compound & symmetry & case & method & lowest optical phonon at the zone centre (negative if imaginary) [cm⁻¹] \\
\hline
zinc-blende InP & F-43m & -4.5% biaxial strain in the (001) plane & SCAN & 307.3 \\
ordered Cd$_{0.5}$Zn$_{0.5}$Se & P6$_3$mc, #186 & +3% biaxial strain in the (0001) plane & PBEsol & 29.69 \\
ordered Al$_{0.75}$In$_{0.25}$P & P$\bar{4}$3m, #215 & +1% biaxial strain in the (001) plane & LDA & 94.44 \\
hexagonal Co$_4$ErSi & P$\bar{6}$m2, no. 187 & - & MACE-MPA-0 (machine-learned potential) & 63.34 \\